DFT-r2SCAN predicts that Ta3CuGe2C (Fd-3m) has an energy of formation of -0.30 eV/atom.
DFT-r2SCAN predicts that zinc pyroarsenate (C2/c) has an energy of formation of -1.48 eV/atom.
DFT-PBEsol gives monoclinic InGaO3 (C2/m) an energy of formation of -1.78 eV/atom.
r2SCAN+rVV10 gives KSi25P5 (Imm2) an energy of formation of -0.05 eV/atom.
r2SCAN+rVV10 predicts that Hg2CdTeS2 (Cc) has an energy of formation of -0.35 eV/atom.
DFT-r2SCAN predicts that Cu2Th3S7 (P6_3) has an energy of formation of -1.82 eV/atom.
DFT-r2SCAN predicts that PbGaF7 (P3_121) has an energy of formation of -2.39 eV/atom.
DFT-r2SCAN predicts that MgPtTe (F-43m) has an energy of formation of -0.73 eV/atom.
r2SCAN+rVV10 predicts that La3CTe (Pm-3m) has an energy of formation of -0.71 eV/atom.
r2SCAN+rVV10 gives FeZr3Ru2Te3 (Imm2) an energy of formation of -0.70 eV/atom.
DFT-r2SCAN predicts that Hf8Cd2Al2N5 (R3m) has an energy of formation of -1.22 eV/atom.
DFT-r2SCAN gives Al4SiO8 (P21/c) an energy of formation of -3.15 eV/atom.